Simulation summary

Crystal & Space group & System & Functional & Remark & Substitution energy [eV] \\
\hline
Au4 Sc1 V1 & P4/mmm & gold-site nickel (next to 5 Au, 4 Sc and 1 V), 1 out of 16 & r²SCAN+rVV10 & doubtful: it includes the strain energy of another functional's geometry & 0.68 \\
C4 Ta1 V2 W1 & P2/m & tungsten-site chromium, 1 out of 4 & PET-OMat-S (machine-learned potential) & - & 0.02 \\
HfZrSe2Te2 & P-3m1 & Sb substituting for Se (next to 3 Hf), 1 in 16 & MS-B86bl & doubtful: it includes the strain energy of another functional's geometry & 2.21 \\
Hf3 Se3 Te5 Zr1 & P3m1 & tellurium-site chlorine (site 1 of 5), 1 out of 20 & PET-MAD-S 1.6 (machine-learned potential) & doubtful: it includes the strain energy of another functional's geometry & -1.43 \\
As5 In8 N3 & Pmm2 & arsenic-site selenium (site 1 of 3), 1 out of 10 & rev-vdW-DF2 & doubtful: it includes the strain energy of another functional's geometry & -0.83 \\
Mg4 Nb1 Rh5 & P4/mmm & niobium-site zirconium, 1 out of 4 & r2SCAN & - & -1.00 \\
Ba1 Cu3 In1 S4 & Ama2 & indium-site cadmium, 1 out of 4 & PBEsol & - & 0.33 \\
Ga1 In1 N3 Sc1 & P-3m1 & scandium-site titanium, 1 out of 8 & r2SCAN & - & 1.53 \\
L12 Ag3In & - & indium-site manganese, 1 out of 8 & r2SCAN & doubtful & 0.24 \\
Br1 Cl6 Cs2 Cu1 & I4/mmm & bromine-site iodine, 1 out of 4 & r2SCAN & - & -0.19 \\
Au1 C1 Zr2 & P63/mmc & carbon-site silicon, 1 out of 8 & r2SCAN & - & 2.06 \\
kesterite CZTSe & I-4 & tin-site zirconium, 1 out of 5 & r2SCAN & - & -2.34 \\
Al4 As1 In2 N5 & P3m1 & indium-site erbium (site 2 of 2), 1 out of 8 & r2SCAN & - & -3.27 \\
C6 Ge5 Si3 & Cm & germanium-site aluminum (site 5 of 5), 1 out of 20 & r²SCAN+SOC & doubtful: it includes the strain energy of another functional's geometry & -0.60 \\
Y6NiI10 & P-1 & Hf substituting for Y (site 1 of 3), 1 in 12 & r2SCAN & - & 2.27 \\
Si8 Ta2 Ti1 Zr1 & C2 & tantalum-site vanadium, 1 out of 6 & HSE06 & - & 0.15 \\
InGa6As7 & R3 & C substituting for As (site 2 of 3), 1 in 14 & LDA & doubtful: it includes the strain energy of another functional's geometry & 2.66 \\
Sn3Ge5Se5Te3 & Cm & As substituting for Se (site 1 of 4), 1 in 10 & r²SCAN+rVV10 & - & 1.34 \\
Au3 P7 Sn1 & P21/m & tin-site antimony, 1 out of 4 & r2SCAN & - & 1.01 \\
Ge11 Sn1 & Pm & germanium-site aluminum (site 1 of 11), 1 out of 44 & HSE06 & doubtful: it includes the strain energy of another functional's geometry & 0.26 \\
Ba2 La1 O6 Ru1 & P-1 & ruthenium-site manganese, 1 out of 4 & PBEsol & not the ground state & -1.52 \\
Ag1 Ge3 La2 Ni4 & C222 & germanium-site arsenic (4-fold site), 1 out of 9 & r²SCAN+SOC & doubtful: it includes the strain energy of another functional's geometry & -0.72 \\
Al3 Ba3 Ga2 & P63/mmc & gallium-site lithium, 1 out of 8 & HSE06 & - & 1.33 \\
Al2 Co1 Cu3 Hf2 & P3m1 & copper-site cadmium (next to 3 Al, 3 Co, 1 Cu and 4 Hf), 1 out of 12 & r2SCAN & - & 1.20 \\
Al1 Ga1 Zr4 & P4/mcc & gallium-site lead, 1 out of 4 & LDA & doubtful: it includes the strain energy of another functional's geometry & 0.86 \\
Nb5 Se4 & I4/m & selenium-site sulfur, 1 out of 12 & r2SCAN & - & -0.50 \\
Ga6 In1 Sb7 & P1 & gallium-site cadmium (site 1 of 3), 1 out of 12 & PET-MAD-S 1.6 (machine-learned potential) & - & 0.40 \\
CsRbTl2I4 & P2/m & In substituting for Tl (site 1 of 2), 1 in 8 & r2SCAN & - & 0.53 \\
Ag1 Mg1 Pd1 Sr1 & R3m & palladium-site copper, 1 out of 8 & MACE-MPA-0 (machine-learned potential) & - & 1.19 \\
B1 Cu1 S2 & I-42d & copper-site rhodium, 1 out of 8 & N12 & doubtful: it includes the strain energy of another functional's geometry & 1.58 \\
plattnerite (lead dioxide) & - & oxygen-site hydrogen, 1 out of 16 & r2SCAN & - & 2.19 \\
Au1 Ti4 Zn1 & P4/mmm & titanium-site tungsten (next to 8 Ti and 4 Zn), 1 out of 16 & WC & doubtful: it includes the strain energy of another functional's geometry & 0.98 \\